[DFT-HSE06] Nb₄GeC₂Sb in P6̄m2, no. 187, aluminum incorporated on the germanium sublattice (Al_Ge), 1 of 4 replaced: density of states within about 0.4 eV of the Fermi level = 0.378 states/eV per atom
[DFT-HSE06] Zr-In-Al compound Zr₂InAl in I4/mmm, no. 139, (100) surface plane, 4.3 Å thick: density of states within about 0.2 eV of the Fermi level = 1.256 states/eV per atom
[DFT-r2SCAN] In₄AlAs₂Sb₃ in Cm, no. 8: energy of formation = -0.3 eV/atom
[DFT-HSE06] Zn2Au10Ga9Sb9 in Cm, middle pair: density of states within about 0.4 eV of the Fermi level = 0.310 states/eV per atom
[DFT-PBEsol] Fr3KBr2Cl2 in Cmmm: mean electronic relative permittivity = 2.663, long-wavelength refractive index (mean over directions) = 1.632
[DFT-PBEsol] magnesium manganese indium sulfide (MgMnIn₄S₈) in R3m, no. 160, gallium incorporated on the indium sublattice (Ga_In) (4-fold site), 1 of 8 replaced (remark: not the ground state): lattice constant a = 7.568 Å, lattice constant c = 18.24 Å, mean distance from the doped site to its 4 nearest neighbours = 2.365 Å, change in volume per atom = -1.781 %
[DFT-PBEsol] GeSe in Cm, no. 8, neutral selenium vacancy (V_Se) (4-fold site), 30-atom host supercell, Ge-rich regime: defect formation energy = 1.4 eV
[DFT-HSE06] strontium lead oxide (SrPb₃O₄) in Pm3̄m, no. 221 (remark: doubtful: it includes the strain energy of another functional's geometry): energy of mixing from SrO and PbO in the Fm-3m structure = -33.11 meV/atom
[mBEEF] zirconium nickel silicide (ZrNi₂Si₆) in Immm, no. 71: density of states within about 0.4 eV of the Fermi level = 0.382 states/eV per atom
[DFT-HSE06] hafnium silicide (Hf₃Si₂) in P4/mbm, no. 127, (100) surface plane, 14.0 Å thick: calculated band gap = 0.0 eV
[r²SCAN+D3(BJ)] barium oxide (BaO₃) in Aea2, no. 41, phosphorus incorporated on the oxygen sublattice (P_O) (5-fold site), P doping level: 16.7%: net spin moment of the cell = 1 μB, largest spin moment on one atom = 0.243 μB
[DFT-PBEsol] L12 Co₃Ti in Pm3̄m, no. 221, rhenium incorporated on the cobalt sublattice (Re_Co), Re doping level: 8.33%: mean distance from the doped site to its 12 nearest neighbours = 2.563 Å, change in volume per atom = 1.779 %
[DFT-PBEsol] Cr-Fe compound Cr₅Fe₃ in Cmmm, no. 65 (remark: without LO-TO splitting): top optical phonon = 349 cm-1
[DFT-r2SCAN] La-Cu-Ga compound La₂Cu₂Ga in Immm, no. 71: volume = 22 Å³/atom
[DFT-r2SCAN] Sr-Sc-Pt-Ga compound SrScPt₂Ga₂ in P3̄m1, no. 164, (101̄0) surface plane, 11.4 Å thick: work function = 4.1 eV
[DFT-PBEsol] CaLa2Zn in Immm: lattice constant a = 3.600 Å, lattice constant b = 5.395 Å, lattice constant c = 12.26 Å
[DFT-HSE06] V2MoAu in P4/nmm, (001) surface, 12.3 Å film (remark: doubtful: it includes the strain energy of another functional's geometry): surface energy = 1.3 J/m2
[MACE-MPA-0 (machine-learned potential)] VMn2Co in Fm-3m: shear modulus (Hill average) = 63.66 GPa, Young's modulus (Hill average) = 156.4 GPa, elastic constant C11 = 158.8 GPa, elastic constant C12 = 64.62 GPa, elastic constant C44 = 77.90 GPa, Poisson's ratio (Hill average) = 0.229
[DFT-r2SCAN] beryllium zinc sulfide (BeZnS₂) in Cm, no. 8, (010) surface plane, 7.2 Å thick: ionization energy = 6.6 eV
[DFT-r2SCAN] barium platinum arsenide (Ba₂PtAs₂) in C2/m, no. 12: lattice constant a = 12.17 Å, lattice constant b = 4.295 Å, lattice constant c = 11.71 Å, density = 7.091 g/cm³, mean distance to the nearest neighbour = 2.839 Å, β of the conventional cell = 108.6 °
[DFT-r2SCAN] LaAg2O4 in C2/c, neutral Ag-on-La antisite, 28-atom cell: density of states within about 0.4 eV of the Fermi level = 0.370 states/eV per atom
[DFT-r2SCAN] Ba-Ir compound BaIr in P6₃/mmc, no. 194: energy of formation = -0.3 eV/atom
[DFT-r2SCAN] Ru2CoAl2 in I4/mmm: net moment = 0.6 μB/atom
[DFT-r2SCAN] Ag₃AsS₄ in Pmn2₁, no. 31, (100) surface plane, 7.7 Å thick: surface energy = 0.3 J/m2